According to HSE06-D3(BJ)//r2SCAN+rVV10, the etch step *Al + *OH + HCl(g) → *Al-Cl + H2O(g) (HCl turning OH into H2O; once the site has reacted with 1 HCl) on bare a-Al₂O₃ (at a site with one Al that starts bonded to O at 1.78, O at 1.79, O at 1.86, O at 1.89 and O at 1.90 Å, 1.11 nm² cell) (remark: one patch of a glass that a learned potential made) has a lowest unoccupied level of the slab (after the step, with any gaseous product gone, relative to vacuum) of -3.09 eV.
According to r2SCAN-D4//ωB97X-D3(BJ), the reactant complex of the gas-phase abstraction MoO2(acac)2 + CH3 → MoO2(CH3C(O)CHC(CH2)O)(acac) + CH4 (doublet; acac: acetylacetonate) (remark: not checked against measurements) has an enthalpy at 298 K relative to the separated reactants of -6.9 kJ/mol.
At the RPBE level, an isolated V adatom on Rh(110) (remark: the same calculation in r2SCAN+rVV10 missed its lab check on metal adatoms; the adatom is metastable, as it's lower once it enters or rearranges the surface; functionals disagree on its spin) shows an adsorption energy from the free atom (negative if bound) of -5.119 eV.
According to HSE06 hybrid DFT, a Ti_{Hf}-Nᵢ pair in m-HfO₂ (net spin 0 μB at charge -1 and 1 μB at charge -2, in a metastable form at charge -1) (remark: one charge is never the lowest (negative U)) has a mass-weighted displacement ΔQ between the charge states (-1/-2) of 1.61 amu^½ Å and a largest displacement of an atom between the charge states (-1/-2) of 0.12 Å.
At the rev-vdW-DF2 level, the band of the Si-O stretch of OH bonded to Si (one mode per cell) at the reacting site after the step O-H* + RuCp2 → O-Ru(C5H5)* + CpH on α-cristobalite SiO2(101) with 4.9 single silanols per nm² (1.6 nm² cell) (remark: not checked against measurements; the product may have lower forms) shows an infrared intensity (per cell, field normal to the surface) of 43 km/mol.
According to rev-vdW-DF2, Ti(CH₃CH(CH₃)O)4* ⟶ Ti(CH₃CH(CH₃)O)3* + CH₃CH(CH₃)O* over Si/Ti-terminated Ti₅Si₃(0001) (remark: this method puts whole depositions too far uphill; the program warned about an electronic state) has a reaction energy (each species adsorbed separately) of -1.67 eV.
At the ωB97M-V/C-PCM//B3LYP-D4 level, Si–O bond scission of Si(OH)₂–O by H₃PO₄ together with the H₃O⁺ cation in water, cyclic Si(OH)₂O(SiH₂O)₂ (cluster model for strained SiO₂) (3 further explicit waters, etchant at 1 mol/L, its parts already together, associative path) (remark: this method missed its lab check) shows a Gibbs energy barrier at 25 °C (largest rise from the reactants or any minimum reached first) of 75.9 kJ/mol and a log10 of the Eyring rate per bond in s⁻¹ (25 °C, 1 mol/L of preassociated etchant) of -0.5.
According to harmonic transition-state theory on r2SCAN+rVV10//rev-vdW-DF2, the reaction Co(CH₂CHCH₂)(CO)₃* → Co(CO)₃* + CH₂CHCH₂* on the Co/Si termination of CoSi(100) precovered by CH₃ at 5.1 per nm² (1.56 nm² cell) (remark: the same calculation in rev-vdW-DF2 missed its lab check on clean surfaces' barriers; the barrier may be too high, as the path starts above the reactants' lowest state; the slab's lower magnetic state isn't used; may be too fast, as any rise to the separated fragments isn't counted) has a log10 of the forward rate constant in s⁻¹ (200 °C) of -7.9, a log10 of the forward rate constant in s⁻¹ (300 °C) of -4.3, a log10 of the forward rate constant in s⁻¹ (400 °C) of -1.7 and a log10 of the reaction probability per collision from the gas (300 °C, if the layer doesn't block it) of -12.5.
According to HISS, molecular N₂ at an interstitial site in a-In-Zn-O (In:Zn atomic ratio 1:5) (Fermi level at the conduction band minimum, against N2 gas) (remark: a learned potential made the glass; not checked against measurements; without dispersion) has a standard deviation over sites beside voids of the formation energy (charge 0) of 0.56 eV.
At the r2SCAN+rVV10 level, the reaction Si-O + HCl → Si-Cl + H-O of one molecule with one Si-O bond in amorphous Si₂₈B₆P₄O₇₅ (BPSG, 3 B : 2 P : 14 Si) (at one 1.6 Å bond picked as typical, with the attacked Si bonded to 4 O, and the leaving O to 2 Si at an angle of 138° to the bond) (remark: not checked against measurements; the glass is a bond-switching model) shows an energy of the molecule beside the bond before it reacts (relative to the free gas and the empty glass) of -0.46 eV.
According to r2SCAN+rVV10//rev-vdW-DF2, W(110) with adsorbed CH₃C(CH)(CH₃)NH₂ (remark: the same calculation in rev-vdW-DF2 missed its lab check) has a formation energy (against CH4(g), NH3(g) and H2(g)) of 1.38 eV.
At the HSE06 hybrid DFT level, H-adatom-decorated Ru_Mo in isolated 1L 2H-MoS₂ (remark: such sites, shapes and spins missed their lab check) shows a net spin moment (charge +1) of 0.0 μB, a distance from the Ru atom to its nearest neighbour, S (charge +1) of 2.29 Å, a Bader charge of the Ru atom (charge +1) of 0.48 e, a distance from the H atom to its nearest neighbour, S (charge +1) of 1.36 Å, a height of the H atom above the sheet's outer atomic plane (charge +1) of 1.13 Å and a Bader charge of the H atom (charge +1) of 0.01 e.
At the r2SCAN+rVV10//rev-vdW-DF2 level, the elementary step Al(CH₃)₃F* → Al(CH₃)₃* + F* on D0₂₃-type ZrAl₃(110) with Al termination (remark: the same calculation in rev-vdW-DF2 missed its lab check) shows an activation barrier from the adsorbed reactant of 1.10 eV.
According to PBEsol ΔSCF on r2SCAN+rVV10 geometries, a C atom (bonded to O and W, and to N of the surface; C-O 1.29 Å, C-W 2.20 Å, C-surface N 1.44 Å) of intact adsorbed W(CO)6 on bare AlN(10-10) (coverage 1.08 per nm²) (remark: its lab check passed, but had no case like this; at best metastable, as a reacted form is lower; a bond of the surface opens; less sure, as electrons probably drifted into a level that the hole pulls down) has a core-level C 1s binding energy (from the vacuum level of the adsorbate-free surface, calibrated to one measured line) of 291.28 eV.
According to harmonic transition-state theory on rev-vdW-DF2, the reaction Al(C2H5)2(Cp)* → Al(C2H5)2* + (Cp)* on Al/Cu-terminated θ-CuAl2(101) (remark: this method missed its lab check on barriers) has a log10 of the forward rate constant in s⁻¹ (200 °C) of 8.9, a log10 of the forward rate constant in s⁻¹ (300 °C) of 9.6, a log10 of the forward rate constant in s⁻¹ (400 °C) of 10.0, a log10 of the backward rate constant in s⁻¹ (300 °C, per site at unit coverages) of 8.1 and a log10 of the reaction probability per collision from the gas (300 °C) of 0.0.
At the HSE06//r2SCAN+rVV10 level, the removal of one surface atom as H2O(g) on rearranged hydroxylated (OH-terminated) hexagonal La₂O₃(0001) surface at an adsorbed HF coverage of 3.3 nm⁻² (1.20 nm² cell) (remark: not checked against measurements; a rebuilt layer, which a real surface needn't reach; an upper bound) shows a removal energy (at the easiest site found, with any ligands taken from the surface) of 1.25 eV.
According to transition-state theory with Eckart tunneling on PW6B95-D3(BJ)//ωB97X-D3(BJ), the gas-phase formation of MoCl₂F₃ and HCl from MoCl₃F₂ and HF by protonolysis (remark: the same calculation in ωB97M-V missed its lab check on rates; overstated, as the saddle lies below the reactants) has a log10 of the rate constant in cm³ molecule⁻¹ s⁻¹ (100 °C, high-pressure limit) of -13.6, a log10 of the rate constant in cm³ molecule⁻¹ s⁻¹ (200 °C, high-pressure limit) of -13.5, a log10 of the rate constant in cm³ molecule⁻¹ s⁻¹ (300 °C, high-pressure limit) of -13.4 and a log10 of the rate constant in cm³ molecule⁻¹ s⁻¹ (400 °C, high-pressure limit) of -13.4.
At the PBEsol on rescaled r2SCAN geometries level, the Iᵢ defect in cubic OsAl intermetallic [Pm3̄m, #221] (I takes a site of Al and pushes that atom out, under 1 bar each of HI and H2, if no compound forms) (remark: not checked against measurements; the lowest interstitial has a host atom off its site, which may take a high barrier to reach; the small cell strains the interstitial, raising its energy) shows a log10 of the solubility in I atoms per host atom (100 °C) of -137.2, a log10 of the solubility in I atoms per host atom (400 °C) of -78.2 and a log10 of the solubility in I atoms per host atom (800 °C) of -50.8.
According to r2SCAN+rVV10, magnesium and tantalum co-doped Hf₀.₅Zr₀.₅O₂, monoclinic P21/c polymorph, 6.25% and 12.5% of cation sites respectively (stress-free, one quasi-random Hf13Zr13Ta4Mg2O64 cell) has an effective coordination number of Mg of 6.4, a mean bond length of Mg of 2.153 Å, an effective coordination number of O of 3.4 and a mean bond length of O of 2.117 Å.
According to GGA-PBEsol, diffusion of the pair of substitutional Ru and a vacancy on Al sites along the Σ3 (112)[1-10] symmetric tilt grain boundary in L12 Al3Sc (remark: not checked against measurements) has a migration barrier (along [1-10]) of 1.27 eV, a migration barrier (along [11-1]) of 1.59 eV, a migration barrier in the easiest direction minus the bulk's of -0.73 eV and a migration barrier in the easiest direction minus the bulk's, plus the segregation energy of -1.02 eV.
At the r2SCAN meta-GGA level, In at an Ta site in a-Ni₅₀Ta₅₀ (mean over sites) (remark: this method missed its lab check; a learned potential made the glass; only 2 sites gave a value; sites were chosen for an easy hop of the host's atom) shows an activation energy of the vacancy hop relative to Ta's own (barrier difference less binding) of -0.63 eV.
According to RPBE on r2SCAN geometries, Ca diffusion via vacancies in hexagonal V₂AlC (vanadium aluminum carbide) [P6₃/mmc, #194] (on Al's site, paired with a vacancy of Al) (remark: not checked against measurements; an upper bound; activation energies built on it missed their lab check) has a migration barrier (within the (001) plane) of 0.67 eV and a top of the highest hop in which the guest moves (above the lowest guest-vacancy pair) of 0.14 eV.
At the RPBE//r2SCAN+rVV10 level, the reaction CH2* → CH* + H* (decomposition of an adsorbed fragment; the group's H moves to a surface Ge atom that is bonded to its site) bridging neighbouring atoms of two dimers in one row (Si and Si) on otherwise clean Si₀.₅Ge₀.₅(001)-2×1 with its in-plane lattice constant fixed to that of Si (strain −2.0%) (2.36 nm² cell) (remark: r2SCAN+rVV10 missed its lab check on barriers; a state with two lone dangling bonds may have a lower, spin-polarized form; may include a dimer's change of tilt; one random arrangement of the alloy; other bonds change too; the path was followed in a higher electronic state) shows a reverse barrier of 1.14 eV.
According to harmonic transition-state theory on r2SCAN+rVV10//rev-vdW-DF2, the reaction Mo((CH3)3CN)2* → Mo((CH3)3CN)* + (CH3)3CN* on Mo/N-terminated β-Mo2N(001) (remark: the same calculation in rev-vdW-DF2 missed its lab check on barriers; the program warned about an electronic state) has a log10 of the forward rate constant in s⁻¹ (200 °C) of -6.5, a log10 of the forward rate constant in s⁻¹ (300 °C) of -3.0, a log10 of the forward rate constant in s⁻¹ (400 °C) of -0.6 and a log10 of the backward rate constant in s⁻¹ (300 °C, per site at unit coverages) of 8.9.